When a neutral Ga vacancy (site 2 of 3) in Ga3AlNAs3 (space group Pm) (32-atom cell, from the pure elements) is calculated with LDA (remark: doubtful: it includes the strain energy of another functional's geometry), the formation energy is 2.35 eV. When Se(Ag)⁰ in Ag₂ThRb₂Se₄ (space group C2/m, #12) (27-atom cell, μ_i = μ_i(pure element)) is calculated with HSE06 (remark: doubtful: it includes the strain energy of another functional's geometry), the formation energy is 1.65 eV. We ran r2SCAN on a neutral Ge vacancy (site 4 of 7) in Ge7Si4C (space group Cm) (36-atom cell, from the pure elements) and found that its formation energy is 3.28 eV. We ran MS0 on V(O)⁰ (next to 2 Ru and 1 W) in WRuO₅ (space group Pmma, #51) (28-atom cell, μ_i = μ_i(pure element)) (remark: doubtful: it includes the strain energy of another functional's geometry) and found that its formation energy is 3.42 eV. We ran rev-vdW-DF2 on Teᵢ⁰ in Zn₃Cd₅Se₆Te₂ (space group R3m, #160) (48-atom cell, μ_i = μ_i(pure element)) (remark: doubtful: it includes the strain energy of another functional's geometry) and found that its formation energy is 1.76 eV. We ran SevenNet-0 (machine-learned potential) on V(Mg)⁰ (site 2 of 2) in Zn₂CdMg₂Se₅ (space group P1, #1) (30-atom cell, μ_i = μ_i(pure element)) and found that its formation energy is 4.37 eV. We ran PBEsol on V(Ba)⁰ in Hg₂Ba (space group Imma, #74) (supercell of 24 atoms, under barium-rich conditions) and found that its formation energy is 2.42 eV. We ran LDA on V(Pb)⁰ (site 1 of 4) in SnPb₇S₈ (space group P4/mmm, #123) (32-atom cell, μ_i = μ_i(pure element)) (remark: doubtful: a reported test of magnetic order or of stability may not show what is said of it) and found that its formation energy is 2.49 eV.